First-principles data

Calculations on ZrTiS3Se in P3m1, #156 with r2SCAN+D3(BJ) yield a V/N of 21.5 Å3/atom.
Calculations on AgTlSe in Pnma with r2SCAN meta-GGA (remark: doubtful) yield an average electron effective mass of 0.24 m0.
Calculations on an atomically thin sheet of SnCdSe2 (uniaxial Δa/a0 = +3% at fixed transverse dimensions, with a the shortest lattice vector) with GGA-PBE yield an average electron effective mass of 0.35 m0.
Calculations on In6As5N in P31m with GGA-PBEsol yield a ΔEf of -0.12 eV atom⁻¹.